DFT results

At the r2SCAN level, the (20-1) surface of Rh3Te4 in C2/m (ending in Te over Rh, Te and Rh) shows a work function of 4.71 eV.
According to r2SCAN with HSE06 band edges, an interstitial H atom in Ge<sub>7</sub>Si<sub>25</sub> in No. 1 has a zero-phonon line (ZPL) for electron capture at q = 0 of 0.80 eV and an E<sub>rel</sub> (e⁻ capture at q = 0) of 0.87 eV.
At the r2SCAN level, the PdCrO<sub>2</sub> delafossite (10-11) surface (terminated by a half-occupied layer of Pd over a half-occupied layer of O, a half-occupied layer of Cr, a half-occupied layer of O and Pd) shows a work function of 4.85 eV.
According to PBE0, N on O's site next to a vacancy of Ga in beta-Ga2O3 in C2/m (remark: N_O–v_Ga(+1) can rearrange into a lower defect; N_O–v_Ga can rearrange into a lower defect; v_Ga(+1) can rearrange into a lower defect; the host may rearrange around v_Ga(+1); v_Ga can rearrange into a lower defect) has a binding energy E<sub>b</sub> for N<sub>O</sub><sup>×</sup> + V<sub>Ga</sub><sup>•</sup> ⇌ (N<sub>O</sub>-V<sub>Ga</sub>)<sup>•</sup> (energy cost of separating the pair) of 4.56 eV.